Simulation summary

Cr6Rh5Pt [Immm] was studied in PBEsol (remark: doubtful: the run may have ended in a false, metastable or unconverged electronic or spin state), where its largest atomic spin magnetic moment equals 1.231 μB.
Cs2K2OsO4 [C2/m] was studied in r2SCAN+D3(BJ), where its largest atomic spin magnetic moment equals 0.951 μB.
Mn2CoAl [F-43m] was studied in r2SCAN+rVV10, where its largest atomic spin magnetic moment equals 3.665 μB.
the HoSF(100) surface [P4/nmm] (slab thickness = 3.7 Å) was studied in HSE06, where its largest atomic spin magnetic moment equals 3.941 μB.
Within r2SCAN, tungsten substituting for platinum in delafossite PtCoO2 (site fraction 1/7) (remark: doubtful: differences from other cells or methods may come from unequal k-meshes, smearings or other settings) is found to have a largest atomic spin magnetic moment of 0.718 μB.
Within PBEsol, the CrAsTe(100) surface [Pca21] (slab thickness = 9.4 Å) is found to have a largest atomic spin magnetic moment of 2.914 μB.
In the lab, UOTe (P4/nmm) shows an ordered moment of 2.7 μB (tetragonal, for U, neutron diffraction). Within rVV10+U, uranium oxytelluride [P4/nmm] is found to have a largest atomic spin magnetic moment of 1.723 μB.
In experiments on FeBO3 (R-3c), the ordered moment is 4.7 μB (for Fe, 77 K). Within r2SCAN, calcite-type ferric borate is found to have a largest atomic spin magnetic moment of 4.108 μB.